formula; space group; case; functional; remark; result
MgSn2O5; Cmcm; -; derived from a search for surface states (r2SCAN); -; share of the crystal's semilocal gap that the face keeps 98 %
Ti₃Al₅; Pmmm; Oᵢ defect; DFT-r2SCAN; -; "binding energy of one added O atom 3.63 eV; volume that one added O atom takes up 5.6 Å³; change of the cell's net moment with one O atom added 0.00 μB"
μ-Nb6Co7; R-3m; -; DFT-r2SCAN; the magnetic order is undecided; "largest atomic moment 1.90 μB; magnetisation 0.00 T; size of the spin polarisation at Fermi level 0.00 %; lead of parallel spins over the best other order -4 meV per magnetic atom"
CrZr₃₁N₃₂; Pm3̄m; -; DFT-PBEsol; -; "shear modulus 159 GPa; Young's modulus 399 GPa"
Hf4Rh5Ir; C2/m; -; DFT-r2SCAN; -; "shear modulus 79 GPa; Young's modulus 210 GPa"
Er2FeSi2; C2/m; -; DFT-r2SCAN; 4f moments left out; "largest atomic moment 2.29 μB; magnetisation 0.00 T; size of the spin polarisation at Fermi level 0.00 %; lead of parallel spins over the best other order -84 meV per magnetic atom"
Pr4C2Br5; C2/m; -; r2SCAN+rVV10; 4f moments left out; net moment 0.0 μB per atom
(011̄2)-oriented ZnSn(BO₃)₂ surface; R3̄; -; DFT-r2SCAN; -; surface energy 1.0 J/m²